DFT results

compound, symmetry, method, result
Cs5TlF6, C2/m, r2SCAN meta-GGA, "electrons per atom (filled shells, Cs 5p) 5.9; band centre from the valence band top (filled shells, Cs 5p) -6.13 eV; electrons per atom (filled shells, Tl 6s) 1.9; band centre from the valence band top (filled shells, Tl 6s) -2.43 eV; electrons per atom (filled shells, Tl 6p) 0.5; band centre from the valence band top (filled shells, Tl 6p) -2.23 eV"
Ba₃Ga₂In₂Pt₄, P3̄m1, r2SCAN meta-GGA, "electrons per atom (filled shells, Ba 5p) 5.9; band centre from the Fermi level (filled shells, Ba 5p) -13.59 eV; electrons per atom (filled shells, Pt 5d) 9.2; band centre from the Fermi level (filled shells, Pt 5d) -3.04 eV; electrons per atom (filled shells, In 5s) 1.4; band centre from the Fermi level (filled shells, In 5s) -5.41 eV"
Ga₂La₈Sb, C2/m, r2SCAN meta-GGA, "electrons per atom (filled shells, La 5d) 2.3; band centre from the Fermi level (filled shells, La 5d) -1.30 eV; electrons per atom (filled shells, La 4f) 0.1; band centre from the Fermi level (filled shells, La 4f) -0.88 eV; electrons per atom (filled shells, Ga 4s) 1.2; band centre from the Fermi level (filled shells, Ga 4s) -5.90 eV"
Al₅AuNi₄, P4/mmm, r2SCAN meta-GGA, "electrons per atom (filled shells, Ni 3d) 9.0; band centre from the Fermi level (filled shells, Ni 3d) -2.44 eV; electrons per atom (filled shells, Au 5d) 9.6; band centre from the Fermi level (filled shells, Au 5d) -5.98 eV; electrons per atom (filled shells, Al 3p) 2.4; band centre from the Fermi level (filled shells, Al 3p) -4.70 eV"
Ni₃Sc₂Ti, Immm, r2SCAN meta-GGA, "electrons per atom (filled shells, Sc 3d) 1.9; band centre from the Fermi level (filled shells, Sc 3d) -1.90 eV; electrons per atom (filled shells, Ti 3d) 3.0; band centre from the Fermi level (filled shells, Ti 3d) -2.36 eV; electrons per atom (filled shells, Ni 3d) 8.8; band centre from the Fermi level (filled shells, Ni 3d) -2.26 eV"
C₆H₈K₂O₈, P2₁/c, r2SCAN+rVV10, "electrons per atom (filled shells, K 3p) 6.0; band centre from the valence band top (filled shells, K 3p) -11.50 eV; electrons per atom (filled shells, H 1s) 0.5; band centre from the valence band top (filled shells, H 1s) -5.70 eV; electrons per atom (filled shells, C 2p) 2.3; band centre from the valence band top (filled shells, C 2p) -5.54 eV"
InNi₉Ti₂, P4/mmm, r2SCAN meta-GGA, "electrons per atom (filled shells, Ti 3d) 2.9; band centre from the Fermi level (filled shells, Ti 3d) -2.67 eV; electrons per atom (filled shells, Ni 3d) 8.9; band centre from the Fermi level (filled shells, Ni 3d) -1.91 eV; electrons per atom (filled shells, In 5s) 1.3; band centre from the Fermi level (filled shells, In 5s) -6.64 eV"
Al₃GaNi₄, R3, r2SCAN meta-GGA, "electrons per atom (filled shells, Ni 3d) 8.9; band centre from the Fermi level (filled shells, Ni 3d) -2.05 eV; electrons per atom (filled shells, Ga 4s) 1.1; band centre from the Fermi level (filled shells, Ga 4s) -7.22 eV; electrons per atom (filled shells, Ga 4p) 2.5; band centre from the Fermi level (filled shells, Ga 4p) -4.10 eV"
RbBrO₄ (rubidium perbromate), Pnma, r2SCAN meta-GGA, "electrons per atom (filled shells, Rb 4p) 6.0; band centre from the valence band top (filled shells, Rb 4p) -7.40 eV; electrons per atom (filled shells, Br 4p) 1.7; band centre from the valence band top (filled shells, Br 4p) -5.81 eV; electrons per atom (filled shells, O 2p) 4.8; band centre from the valence band top (filled shells, O 2p) -1.71 eV"
Ag₅F₁₂Tl₂, P1̄, r2SCAN meta-GGA, "electrons per atom (filled shells, F 2p) 5.6; band centre from the valence band top (filled shells, F 2p) -3.86 eV"
Fe₂PdRh₆, C2/m, r2SCAN meta-GGA, "electrons per atom (filled shells, Fe 3d) 6.4; band centre from the Fermi level (filled shells, Fe 3d) -3.65 eV; electrons per atom (filled shells, Rh 4d) 8.2; band centre from the Fermi level (filled shells, Rh 4d) -2.89 eV; electrons per atom (filled shells, Pd 4d) 9.2; band centre from the Fermi level (filled shells, Pd 4d) -3.58 eV"
AsP₂S₃Th₆, C2/m, r2SCAN meta-GGA, "electrons per atom (filled shells, Th 6d) 2.7; electrons per atom (filled shells, Th 5f) 0.6; band centre from the Fermi level (filled shells, Th 5f) -1.98 eV; electrons per atom (filled shells, As 4s) 1.4; band centre from the Fermi level (filled shells, As 4s) -11.16 eV; electrons per atom (filled shells, As 4p) 3.6"
Ca2Pt2Ga3Ge, Cm, r2SCAN meta-GGA, "electrons per atom (filled shells, Ge 4s) 1.5; band centre from the Fermi level (filled shells, Ge 4s) -8.72 eV; electrons per atom (filled shells, Ge 4p) 3.1; band centre from the Fermi level (filled shells, Ge 4p) -3.30 eV"
Co₃Ni, P6̄m2, r2SCAN meta-GGA, "electrons per atom (filled shells, Co 3d) 7.8; band centre from the Fermi level (filled shells, Co 3d) -2.84 eV; electrons per atom (filled shells, Ni 3d) 8.8; band centre from the Fermi level (filled shells, Ni 3d) -2.48 eV"
alpha-calcium dihydride, -, r2SCAN meta-GGA, "electrons per atom (filled shells, H 1s) 1.6; band centre from the valence band top (filled shells, H 1s) -1.62 eV"
CCr₃, Cmcm, r2SCAN meta-GGA, "electrons per atom (filled shells, Cr 3d) 5.1; band centre from the Fermi level (filled shells, Cr 3d) -2.51 eV; electrons per atom (filled shells, C 2p) 3.4; band centre from the Fermi level (filled shells, C 2p) -5.19 eV"